Calculated properties

Task: estimate the ωB97M-V//ωB97X-D3(BJ) result for the gas-phase reaction SiH2(N(CH3)2)(NH2) + NH3 → SiH(N(CH3)2)(NH2)2 + H2 (remark: this method missed its lab check on activation energies).
Answer: enthalpy of the singlet transition state relative to the separated reactants at 298 K 130.0 kJ mol⁻¹

Task: estimate the PW6B95-D3(BJ)//ωB97X-D3(BJ) result for the metathesis reaction SiH3N(CH3)2 + SnCl4 → SiH2ClN(CH3)2 + SnHCl3 in the gas phase (remark: not checked against measurements).
Answer: enthalpy of the singlet transition state relative to the separated reactants at 298 K 76.8 kJ mol⁻¹

Task: estimate the PW6B95-D3(BJ)//ωB97X-D3(BJ) result for the homogeneous gas reaction in which RhH(CO)3 oxidatively adds HBr to afford RhH2Br(CO)3 (remark: the same calculation in ωB97M-V missed its lab check on activation energies).
Answer: enthalpy of the singlet transition state relative to the separated reactants at 298 K 19.5 kJ mol⁻¹

Task: estimate the r²SCAN-D4//ωB97M-V result for the gas-phase reaction Bi(iPr)3 → BiH(iPr)2 + propene (remark: not checked against measurements).
Answer: enthalpy of activation, ΔH‡, at T = 298 K for one step 195.0 kJ mol⁻¹

Q: What does ωB97M-V//ωB97X-D3(BJ) give for the protolytic elimination of HF from SiF3I + HI to form SiF2I2 in the gas phase (remark: this method missed its lab check on activation energies)?
A: The enthalpy of the singlet transition state relative to the separated reactants at 298 K is 175.0 kJ mol⁻¹.

Q: What does PBE0-D3(BJ)//ωB97X-D3(BJ) give for the homogeneous gas reaction in which Pt(CH3)2 oxidatively adds HF to afford PtH(CH3)2F (remark: the same calculation in ωB97M-V missed its lab check on activation energies)?
A: The enthalpy of the singlet transition state relative to the separated reactants at 298 K is 46.4 kJ mol⁻¹.

Task: estimate the PW6B95-D3(BJ)//ωB97X-D3(BJ) result for the protolytic elimination of CH4 from SiClI(CH3)2 + HI to form SiClI2CH3 in the gas phase (remark: the same calculation in ωB97M-V missed its lab check on activation energies).
Answer: enthalpy of the singlet transition state relative to the separated reactants at 298 K 172.4 kJ mol⁻¹

Task: estimate the ωB97M-V//ωB97X-D3(BJ) result for the gas-phase abstraction NbF5 + GeH3 → NbF4 + GeH3F (remark: this method missed its lab check on activation energies).
Answer: enthalpic barrier at 298 K from infinitely separated reactants along the doublet reaction path 13.0 kJ mol⁻¹